When orthorhombic Ge3Hf3Ti2Zr (Amm2) is calculated with DFT-r2SCAN, the formation energy is -0.72 eV atom⁻¹.
As measured, HfO2 (hafnia) has a formation enthalpy of -1113 kJ/mol (298.15 K). We ran SevenNet-0 (machine-learned potential) on cotunnite HfO2 and found that its formation energy is -3.46 eV atom⁻¹.
We ran DFT-r2SCAN on a freestanding sheet of tetragonal Ni5Se2Si (I4/mmm) (layer count 1) (remark: doubtful: it includes the strain energy of another functional's geometry) and found that its formation energy is -0.40 eV atom⁻¹.
When hexagonal As2BaHf (P63/mmc) is calculated with DFT-PBEsol, the formation energy is -1.09 eV atom⁻¹.